Simulation summary

HSE06 predicts that La2MgTiO6 (P21/c) has a computed band gap of 5.0 eV.